DFT results

formula; case; method; remark; isotropic ⁶⁹Ga hyperfine coupling a [MHz]; axial ⁶⁹Ga hyperfine coupling b (A∥ = a + 2b) [MHz]
wurtzite gallium nitride; defect pair of beryllium incorporated on the gallium sublattice and boron incorporated on the gallium sublattice, charge 0, spin 1/2, about Cs symmetry, nucleus: Ga with 4 N at 1.92 to 2.01 Å, 2.01 Å from the atom with the most spin, mean of 2 alike; HSE; the isotropic part lacks core polarization; -89.7; -1.46